Simulation summary

## Mn2CoZn (space group P4mm), Ir substituting for Co, 1 in 8
GGA-PBEsol results
remark: doubtful
a-axis lattice constant: 2.846 Å
unit cell dimension c: 5.691 Å
average distance from the impurity site to the 14 nearest atoms: 2.656 Å
relative change in mean atomic volume: 1.305 %

## As1 Nb4 Ni1 (space group P4/mcc, no. 124)
r²SCAN results
a-axis lattice constant: 6.226 Å
unit cell dimension c: 5.050 Å

## Cd1 Cs1 F5 K2 (space group Immm, no. 71)
r²SCAN results
a-axis lattice constant: 4.367 Å
length of lattice vector b: 6.417 Å
unit cell dimension c: 12.49 Å

## Ba4PdAg3 (space group Pmm2), In substituting for Pd, 1 in 4
r²SCAN results
a-axis lattice constant: 4.667 Å
length of lattice vector b: 4.920 Å
unit cell dimension c: 12.40 Å
average distance from the impurity site to the 2 nearest atoms: 2.957 Å
relative change in mean atomic volume: 2.090 %